Calculated properties

the gas-phase dissociative ionization e⁻ + Re(O)Me → ReO + CH3⁺ + 2 e⁻; B2GP-PLYP-D3(BJ)//ωB97X-D3(BJ) (remark: not checked against measurements; a ground state's spin is unsure; lacks the spin-orbit correction); thermodynamic threshold energy at 0 K: 12.99 eV
process WH(g) + e⁻ → W⁺(g) + H(g) + 2e⁻; B2GP-PLYP-D3(BJ)//ωB97X-D3(BJ) (remark: not checked against measurements; includes a large, rough spin-orbit shift); thermodynamic threshold energy at 0 K: 10.38 eV